DFT results

At the PBE0-D3(BJ) level, gaseous NbCl4(NHtBu) shows a shortest Nb–Cl bond distance between the central atom and a ligand of 2.299 Å, a longest Nb–Cl distance from central atom to ligand of 2.342 Å, a Nb-N bond length (central atom to ligand) of 1.893 Å, an intrinsic atomic orbital partial charge on the central niobium of 1.35 e and a q_Bader(Nb), central atom of 2.46 e.